Calculated properties

crystal; symmetry; case; method; remark; result
tetragonal In3 Mg1 Sr1; I-4m2; -; SCAN+rVV10; -; density of states within about 0.4 eV of the Fermi energy 0.259 states/eV per atom
cubic Au1 Ni3 O1; Pm-3m; Cl-for-O substitution (Cl_O), site fraction 1/7; HISS; -; density of states within about 0.4 eV of the Fermi energy 0.330 states/eV per atom
trigonal Br1 S11 Ta6; P31m; closely spaced dopants; r2SCAN+D3(BJ); -; density of states within about 0.4 eV of the Fermi energy 0.524 states/eV per atom
monoclinic C6 Ta5 W1; C2/m; neutral Ta vacancy (V_Ta) (site 3 of 3), supercell of 36 atoms; r2SCAN; -; density of states within about 0.4 eV of the Fermi energy 0.256 states/eV per atom
orthorhombic Ga1 La2 Pt3 Si4; C222; -; r2SCAN+D3(BJ)-ATM; -; density of states within about 0.4 eV of the Fermi energy 0.312 states/eV per atom
hexagonal Hf4 S1 Se1; P-6m2; Mo-for-Hf substitution (Mo_Hf) (3-fold site), site fraction 1/16; r2SCAN; -; density of states within about 0.4 eV of the Fermi energy 0.537 states/eV per atom
AgCu2; I4/mmm; -; HISS; -; density of states within about 0.4 eV of the Fermi energy 0.206 states/eV per atom
tetragonal Hf3 Ni1 Ru2; P4/mmm; -; r2SCAN; -; "density of states within about 0.4 eV of the Fermi energy 0.599 states/eV per atom; isotropic shear modulus μ (Hill approximation) 81.69 GPa; VRH-averaged elastic modulus E 214.3 GPa; second-order elastic constant C11 338.3 GPa; second-order elastic constant C12 114.0 GPa; second-order elastic constant C13 131.4 GPa"
trigonal TaGe2 (tantalum digermanide); P3212; -; HSE12s; -; density of states within about 0.4 eV of the Fermi energy 0.271 states/eV per atom
C16 Al2Cu; -; -; SG4; -; density of states within about 0.4 eV of the Fermi energy 0.340 states/eV per atom
V3Ni; Pm-3n; -; PBEsol; -; "density of states within about 0.4 eV of the Fermi energy 1.323 states/eV per atom; isotropic shear modulus μ (Hill approximation) 103.8 GPa; VRH-averaged elastic modulus E 268.8 GPa; second-order elastic constant C11 406.1 GPa; second-order elastic constant C12 124.6 GPa; second-order elastic constant C44 84.48 GPa"
tetragonal Ag1 Au5 Ga1; P4/mmm; -; r2SCAN+SOC; -; density of states within about 0.4 eV of the Fermi energy 0.288 states/eV per atom
rhombohedral Ba2 P1 Pd6 Sn1; R-3m; neutral Pd vacancy (V_Pd), supercell of 30 atoms; PBEsol; doubtful: the average over energy may be far from the value at the Fermi level itself, and can even change the other way; density of states within about 0.4 eV of the Fermi energy 0.410 states/eV per atom
trigonal Pd6 Sb3 Y2; P31m; -; PBEsol; -; density of states within about 0.4 eV of the Fermi energy 0.449 states/eV per atom
rhombohedral Ir3 Sc2 Sn2; R3m; neutral Sc on the Sn site (Sc_Sn) (7-fold site), supercell of 28 atoms; MS2; -; density of states within about 0.4 eV of the Fermi energy 0.436 states/eV per atom
Sr2PdZnAl6; R-3; Pb substituting for Al, 1 in 24; OFR2; -; density of states within about 0.4 eV of the Fermi energy 0.311 states/eV per atom